DFT results

Crystal & Symmetry & Method & Result \\
\hline
Al$_2$Co$_{15}$Pr$_2$ & No. 166 & r²SCAN & local magnetic moment on Pr excluding 4f moments -0.21 μB; local magnetic moment on Al excluding 4f moments -0.07 μB \\
Dy$_{6}$CoTe$_{2}$ & P$\bar{6}$2m, no. 189 & r2SCAN+rVV10 & local magnetic moment on Co excluding 4f moments 1.00 μB \\